Simulation summary

- Ni(C2H4)Cl adsorbed on Al-terminated NiAl(100): rev-vdW-DF2 C–C bond length in the adsorbate 1.56 Å, d(Ni–Cl) in the adsorbate 2.34 Å